We ran GFN1-xTB (tight binding) on Ga4Al3As7 [C2] (C2 order with 62% unlike pairs) and found that its lowest optical phonon at the zone centre (negative if imaginary) is 61.44 cm⁻¹.

We ran CHGNet 0.3.0 (machine-learned potential) on Pb2La2ZnW2O12 [R-3] and found that its lowest optical phonon at the zone centre (negative if imaginary) is 27.43 cm⁻¹.

When germanium carbide (GeC) [R3m, No. 160] (at the lattice parameters of SiC) is calculated with PBEsol, the lowest optical phonon at the zone centre (negative if imaginary) is 20.78 cm⁻¹.

When Y5InN6 [P2/m, No. 10] is calculated with PET-MAD-S 1.6 (machine-learned potential), the lowest optical phonon at the zone centre (negative if imaginary) is 87.07 cm⁻¹.

When Sr3MnN3 [Cmcm, No. 63] is calculated with MACE-MPA-0 (machine-learned potential), the lowest optical phonon at the zone centre (negative if imaginary) is 60.40 cm⁻¹.

We ran PBEsol on KPbF3 [Pm-3m, No. 221] (remark: doubtful) and found that its lowest optical phonon at the zone centre (negative if imaginary) is -156.3 cm⁻¹, its mean electronic relative permittivity is 2.831 and its long-wavelength refractive index (mean over directions) is 1.683.

We ran rVV10 on C18H10Te4 [P-1, No. 2] and found that its lowest optical phonon at the zone centre (negative if imaginary) is 27.17 cm⁻¹.

We ran PET-OMat-S (machine-learned potential) on Fe6InSb [P4/mmm, No. 123] and found that its lowest optical phonon at the zone centre (negative if imaginary) is 110.9 cm⁻¹.

We ran PBEsol on Li2Ba2AsBi [P-6m2] and found that its lowest optical phonon at the zone centre (negative if imaginary) is 60.82 cm⁻¹.

We ran Stillinger-Weber (force field) on ordered HgS0.2Te0.8 [Imm2, No. 44] and found that its lowest optical phonon at the zone centre (negative if imaginary) is 33.32 cm⁻¹.

We ran PET-OMat-S (machine-learned potential) on Hg5BeS3Se3 [P3m1] and found that its lowest optical phonon at the zone centre (negative if imaginary) is 14.80 cm⁻¹.

When MnCu3Zn4 [P4/mmm] is calculated with MACE-MPA-0 (machine-learned potential), the lowest optical phonon at the zone centre (negative if imaginary) is 70.88 cm⁻¹.

When W3Mo4 [Fmm2] is calculated with MACE-MPA-0 (machine-learned potential), the lowest optical phonon at the zone centre (negative if imaginary) is 56.41 cm⁻¹.

We ran MACE-MPA-0 (machine-learned potential) on ordered AgTe0.5S0.5 [Cmc21, No. 36] and found that its lowest optical phonon at the zone centre (negative if imaginary) is 17.19 cm⁻¹.

When Ta6NbMo5 [Immm, No. 71] is calculated with MACE-MPA-0 (machine-learned potential), the lowest optical phonon at the zone centre (negative if imaginary) is 106.5 cm⁻¹.

We ran PET-OMat-S (machine-learned potential) on IrPtPd4Au2 [I4/mmm, No. 139] and found that its lowest optical phonon at the zone centre (negative if imaginary) is 68.00 cm⁻¹.